{"compound": "Cu3VSe2S2", "space_group": "Cmm2", "system": "at 600 K", "method": "DFT-r2SCAN", "lattice thermal conductivity (a) [W/(m K)]": 3.8, "lattice thermal conductivity (b) [W/(m K)]": 3.7, "lattice thermal conductivity (c) [W/(m K)]": 3.6}
{"compound": "half-Heusler ScNiSb", "space_group": "F-43m, #216", "method": "DFT-r2SCAN", "strongest Raman line [cm-1]": 200, "strongest Raman line percent of area": 62, "strongest Raman line efficiency [×10⁻⁹ per cm per sr]": 3500, "total Raman efficiency [×10⁻⁹ per cm per sr]": 5700, "mean electronic permittivity": 16.59}